Computed values

According to N12, IrBaTe in P-6m2 has a resistivity times mean free path, ρλ (along c) of 57.43 10⁻¹⁶ Ω m².
According to r²SCAN, RhHf2 in I4/mcm has a resistivity times mean free path, ρλ (along c) of 13.88 10⁻¹⁶ Ω m².
At the r²SCAN level, Rh2NbHf3 in P4/mmm shows a resistivity times mean free path, ρλ (along c) of 42.49 10⁻¹⁶ Ω m².
According to vdW-DF, LiMg in P-6m2 has a resistivity times mean free path, ρλ (along c) of 12.53 10⁻¹⁶ Ω m².
At the r²SCAN level, ThCr2Si2-type Co2SrSi2 shows a resistivity times mean free path, ρλ (along c) of 17.36 10⁻¹⁶ Ω m².
At the r²SCAN level, Ta5Sc in P-62m shows a resistivity times mean free path, ρλ (along c) of 8.707 10⁻¹⁶ Ω m².
According to r²SCAN, Zn3Cu2Mg in P6/mmm has a resistivity times mean free path, ρλ (along c) of 8.810 10⁻¹⁶ Ω m².
At the optB86b-vdW level, AlB2 in P6/mmm shows a resistivity times mean free path, ρλ (along c) of 6.793 10⁻¹⁶ Ω m².
According to r²SCAN, LaCoGa3 in I4mm (on the lattice of LaCoSi3) has a resistivity times mean free path, ρλ (along c) of 18.62 10⁻¹⁶ Ω m².
According to r²SCAN, YHfAl in P4/nmm has a resistivity times mean free path, ρλ (along c) of 21.25 10⁻¹⁶ Ω m².
According to r²SCAN, Al3Ir2La in P6/mmm has a resistivity times mean free path, ρλ (along c) of 7.462 10⁻¹⁶ Ω m².
At the r²SCAN level, Au in R-3m shows a resistivity times mean free path, ρλ (along c) of 9.016 10⁻¹⁶ Ω m².
At the GGA-PBEsol level, Cu4PtLa in P-6m2 (lattice parameters set to SrPtCu4 values) shows a resistivity times mean free path, ρλ (along c) of 9.949 10⁻¹⁶ Ω m².
According to GGA-PBEsol, SrLa in P-3m1 (on the lattice of CaLa) has a resistivity times mean free path, ρλ (along c) of 19.03 10⁻¹⁶ Ω m².
At the r²SCAN level, AlB2-type VB2 in P6/mmm shows a resistivity times mean free path, ρλ (along c) of 6.170 10⁻¹⁶ Ω m².
According to vdW-DF2, CdZnBa2 in P4/mmm has a resistivity times mean free path, ρλ (along c) of 15.69 10⁻¹⁶ Ω m².
At the r²SCAN level, GaZn2Ti3 in P4/mmm shows a resistivity times mean free path, ρλ (along c) of 18.54 10⁻¹⁶ Ω m².
At the r²SCAN level, Zr2HfScN in P4/mmm shows a resistivity times mean free path, ρλ (along c) of 18.66 10⁻¹⁶ Ω m².
At the r²SCAN level, Cu2Si in R-3m shows a resistivity times mean free path, ρλ (along c) of 11.24 10⁻¹⁶ Ω m².
According to GGA-PBEsol, Mo2RuNb2 in I4/mmm has a resistivity times mean free path, ρλ (along c) of 12.53 10⁻¹⁶ Ω m².
At the r²SCAN level, infinite-layer SrCuO2 in P4/mmm shows a resistivity times mean free path, ρλ (along c) of 2224 10⁻¹⁶ Ω m².
According to r²SCAN, SnNiTi in P63/mmc has a resistivity times mean free path, ρλ (along c) of 4.105 10⁻¹⁶ Ω m².
At the r²SCAN level, Ru2LaZnGe2 in P4mm (lattice parameters set to MgLaRu2Ge2 values) shows a resistivity times mean free path, ρλ (along c) of 32.63 10⁻¹⁶ Ω m².
According to GGA-PBEsol, SrZn2SnGe in I4mm has a resistivity times mean free path, ρλ (along c) of 32.25 10⁻¹⁶ Ω m².
At the r²SCAN level, Au2TiNb2 in I4/mmm (lattice parameters set to Nb2VAu2 values) shows a resistivity times mean free path, ρλ (along c) of 19.52 10⁻¹⁶ Ω m².
According to GGA-PBEsol, GaTaY in P4/nmm has a resistivity times mean free path, ρλ (along c) of 60.68 10⁻¹⁶ Ω m² and a Poisson's ratio (Hill average) of 0.310.
According to r²SCAN, InZn2Sc3 in P4/mmm has a resistivity times mean free path, ρλ (along c) of 30.01 10⁻¹⁶ Ω m².
According to r²SCAN, ZnNiSi in P42/mmc has a resistivity times mean free path, ρλ (along c) of 8.789 10⁻¹⁶ Ω m².
At the r²SCAN level, Ga2ZnAu2 in P-3m1 shows a resistivity times mean free path, ρλ (along c) of 12.52 10⁻¹⁶ Ω m².
At the GGA-PBEsol level, ReB2-type RuB2 in P63/mmc shows a resistivity times mean free path, ρλ (along c) of 7.579 10⁻¹⁶ Ω m².
According to GGA-PBEsol, Mo3Ti2Ta in P4/mmm has a resistivity times mean free path, ρλ (along c) of 5.353 10⁻¹⁶ Ω m².
At the r²SCAN level, Lu3TeS2 in P-3m1 shows a resistivity times mean free path, ρλ (along c) of 20.26 10⁻¹⁶ Ω m².